First-principles data

| compound | case | functional | remark | result |
|---|---|---|---|---|
| free-standing (0001)-cut membrane of corundum-structured Al2O3 (R-3c) comprising 7 cationic layers | Miller indices for a 4.8 × 4.8 × 13.0 Å cell, 2×2 supercell, unpassivated, 2 Ca_Al + 1 V_O per 78 Å² cell, dopants in the surface cation layer | r²SCAN on r²SCAN+rVV10 geometries | not checked against measurements | solution energy (taking up rock-salt CaO and giving off corundum) 0.324 eV per Ca; vacuum-level step change ΔΔE_vac (doped minus undoped, dopant side minus opposite side) 1.22 eV |
| unsupported 6-cation-layer Hf0.5Zr0.5O2 (101) slab cleaved from the tetragonal P42/nmc phase | Miller indices for a 3.6 × 3.6 × 5.2 Å cell, alternating Hf and Zr planes, unpassivated, 1 Ca_Hf + 1 V_O per 45 Å² cell, dopants in the subsurface cation layer | PBEsol on r²SCAN+rVV10 geometries | not checked against measurements; the doped film is only metastable | dopant solution energy per Ca atom, rock-salt CaO consumed and monoclinic HfO2 released -0.925 eV per Ca; vacuum-level step change ΔΔE_vac (doped minus undoped, dopant side minus opposite side) -0.85 eV |
| a free-standing (101) film of 6 cation layers cut from anatase (I41/amd) TiO2 | 2×1 cell, bare, doped with 1 Ca for Ti and 1 O vacancy per 39 Å² cell, dopants in the outermost cation layer | r²SCAN+rVV10 | not checked against measurements | solution energy (taking up rock-salt CaO and giving off rutile TiO2) 0.326 eV per Ca; vacuum-level step change ΔΔE_vac (doped minus undoped, dopant side minus opposite side) -1.49 eV |